First-principles data

interstitial C at the asymmetric 52.2° grain boundary (3 -4 0)/(2 -11 10) (Σ75) in bcc Mo, site ranked 87 of 140 from the most stable by a learned potential, 0.67 solute atoms per nm² | PBEsol + Landauer transport (remark: the same calculation in r2SCAN missed its lab check on pure metals' clean boundaries) | RA_doped − RA_clean: 0.035 fΩ m² | AR: 0.941 fΩ m² | mean electron reflectance with the (3 4̄ 0) grain as the incident side: 53.7 % | mean electron reflectance with the (2 1̄1 10) grain as the incident side: 53.0 % | ballistic Landauer conductance per unit area: 0.5669 ×10¹⁵ S/m²
alpha-alumina (R3̄c, #167), gallium interstitial defect (Gaᵢ), at the global minimum of its migration energy profile | HSE06 (remark: a rival form or path lies close; not checked against measurements) | charge-state +1 relaxation volume, Fermi level pinned to the valence band edge: 22.6 Å^3 | relaxation volume of the defect with charge +1, electron chemical potential at the CBM: 30.8 Å^3
O-vacancy defect near the interface between Si₄O₅N₂ and Si(001), 0.8 Å into the amorphous Si4O5N2 from interface 1, total charge +1, reaction: among the atoms of Si-H-Si, a step that breaks Si-H and forms N-H | r2SCAN (remark: one path at one site in one model; a more direct path may be much lower; only H's modes are counted; not checked against measurements) | forward-barrier shift from zero-point motion with hydrogen: -0.076 eV | zero-point energy contribution to the forward reaction barrier for deuterium: -0.054 eV | change in reverse barrier height due to zero-point energy, H case: -0.170 eV | ΔZPE‡_rev (D): -0.120 eV | ZPE correction to the reaction energy (H): 0.094 eV | difference in zero-point energy between products and reactants, with deuterium: 0.067 eV
clean (0001) facet of Ru, trichloro(cyclopentadienyl)hafnium adsorbed on a full inhibitor layer of (dimethylamino)trimethylsilane (bound by SiMe3(NMe2) → SiC5H14N* + ½ H2; 1.9 per nm²), less one molecule per cell,, slab cell with a surface area of 1.57 nm² | optB88-vdW//r²SCAN+rVV10 (remark: not checked against measurements) | molecular adsorption energy, E(surface + molecule) − E(surface) − E(molecule): -2.46 eV
diamond (carbon), substitutional chromium dopant (Cr_{C}), neutral charge state, spin moment 2 μ_B, defect density 1×10²⁰ cm⁻³ | HSE06 (partly with r²SCAN force constants) + T-matrix and Boltzmann transport (remark: the same calculation in r2SCAN missed its lab check; leaves out scattering by the defect's spin or reorientation; from a small supercell, whose images affect the defect strongly) | avg. phonon-defect scattering rate (ΔIFC only, f = 4 THz): 0.47 ns⁻¹ | avg. phonon-defect scattering rate (ΔIFC only, f = 6 THz): 2.8 ns⁻¹ | avg. phonon-defect scattering rate (ΔIFC only, f = 8 THz): 12 ns⁻¹ | avg. phonon-defect scattering rate (ΔIFC only, f = 12 THz): 340 ns⁻¹ | avg. phonon-defect scattering rate (ΔIFC only, f = 16 THz): 160 ns⁻¹ | avg. phonon-defect scattering rate (ΔIFC only, f = 24 THz): 110 ns⁻¹
wurtzite Al₀.₇₅Sc₀.₂₅N alloyed with La at 4.17% of the cation sites, 0 GPa, Al₃₄Sc₁₂La₂N₄₈ quasirandom supercell, single configuration, one polar domain | HSE06 (remark: the same calculation in r2SCAN+rVV10 missed its lab check) | piezoelectric strain constant d33: 13.6 pm/V | piezoelectric strain constant d31: -5.3 pm/V | piezoelectric strain constant d15: -3.7 pm/V | d33,f with in-plane substrate clamping, along c: 8.33 pm/V
isolated Nb adatom on 2 ML of pseudomorphic Nb on W(110) | RPBE (remark: the same calculation in r2SCAN+rVV10 missed its lab check on metal adatoms; functionals disagree on its spin; the added element's arrangement is assumed) | adatom adsorption energy E_ads (gas-phase atom as zero, negative if bound): -4.604 eV
amorphous SiO₂ with a surface OH density of 4.1 nm⁻², Al atom (in C6H20AlN3; bonded to 3 N, and to O of the surface) of reacted Al(NMe2)3 (turned into C6H20AlN3 (with H2 from the slab, on O)), coverage 0.69 × 10¹⁴ cm⁻² | r²SCAN ΔSCF on r²SCAN+rVV10 geometries (remark: its lab check passed, but had no case like this; one small patch, and a learned potential made the glass; the surface is metastable, as it has a lower form; its calibration, in a metal, may not carry over; other products may be lower) | Al 2p3/2 core ionization energy (relative to the vacuum level of the surface with no adsorbate, calibrated using one experimental peak): 79.90 eV
self-trapped holes (peroxide, charge state +2) in amorphous In-Ga-O (In:Ga = 1:2), on atoms up to a few Å from a valence-band-edge O atom initially bound to Ga at 1.95 Å and to In at 2.14 and 2.23 Å | HSE06 (remark: a learned potential made the glass; not checked against measurements, and a related check on crystals missed; one site in one model) | charge-state transition level (2+/0) under the CBM: 1.49 eV | charge-state transition level (2+/0) referenced to the VBM: 1.40 eV
5-coordinated surface site of GaF₃ (011̄2), reaction Ga(OCH3)* + 2 F* → Ga vacancy + GaF2(OCH3)(g) at a top Ga atom (originally bonded to 5 F), A = 2.01 nm² per surface cell | ωB97M-V//r²SCAN+rVV10 (remark: not checked against measurements) | ΔE_des of the etch product: 5.03 eV
vacant O site with 2 hydrogen atoms introduced, located close to where amorphous Al₂O₃ meets the (001) face of bixbyite In₂O₃, at a depth of 0.0 Å from interface 1 in bixbyite In₂O₃ | r2SCAN (remark: one site in one model; one charge is only metastable; the same calculation in HSE06 missed its lab check) | +2/0 ionization level above the VBM of bixbyite In₂O₃: 2.25 eV
Si₂H₆* decomposition to SiH₃SiH₂* and H* on the (111) face of rhodium carrying 1.9 acetylacetonate groups per square nanometer, 1.57 nm² cell, acac: acetylacetonate | harmonic transition-state theory on rev-vdW-DF2 (remark: this method missed its lab check on clean surfaces' barriers; an adsorbed state may be short-lived; only a state on top of the layer, and a chemisorbed one may have been missed; it may split as it lands; the saddle is mainly another motion than the bond's breaking) | decadic logarithm of the forward rate coefficient in s⁻¹ at 200 °C: 6.7 | decadic logarithm of the forward rate coefficient in s⁻¹ at 300 °C: 7.5 | decadic logarithm of the forward rate coefficient in s⁻¹ at 400 °C: 8.0